aqueous equilibrium [Fe(CN)4(H2O)2]⁻ + CN⁻ ⇌ [Fe(CN)5(H2O)]²⁻ + H2O, ligand, in any protonation state: cyanide by PBE0-D3(BJ)/SMD//B3LYP-D4 with no outer waters (remark: the same calculation in ωB97M-V/SMD missed its lab check; the method's mean absolute error on like measurements is 8.8 log units) -> log10 of the binding constant at 25 °C 16.1
reaction [Fe(H2O)6]³⁺ + C3H3N2⁻ ⇌ [Fe(C3H4N2)(OH)(H2O)4]²⁺ + H2O in aqueous solution, ligand, in any protonation state: imidazole by r2SCAN-D4/SMD//B3LYP-D4 with no outer waters (remark: the same calculation in ωB97M-V/SMD missed its lab check; the method's mean absolute error on like measurements is 8.8 log units) -> log10 of the binding constant at 25 °C 31.7